Computed values

LuO3Y [P63/mmc] was studied in HSE, where its calculated band-gap energy equals 4.83 eV.
Within HSE, Ag18F16I4OTc [P2/m] is found to have a calculated band-gap energy of 1.34 eV.